Task: estimate the r²SCAN result for O on As's site in zinc-blende InAs (F-43m) (charge +1) (remark: the host's gap nearly or wholly closes in this functional; rough, as an atom is too loosely held to be harmonic).
Answer: k$_{stretch}$(O–In) for the 3 nearest In atoms 4.1 eV/Å² and k$_{stretch}$(O–In) for the 4th nearest In -0.9 eV/Å²